Computed values

compound & symmetry & method & remark & mean bond length between the Sc site and its 8 nearest neighbours [Å] \\
\hline
NaScPd6O8 (sodium scandium palladium oxide) & Pm-3 & PBEsol & doubtful & 2.298 \\